Calculated properties

Compound  Space group  Functional  Mean atomic spin moment of nickel including its induced spin density [μB]
Rb3NiO2  P41212  DFT (r2SCAN)  1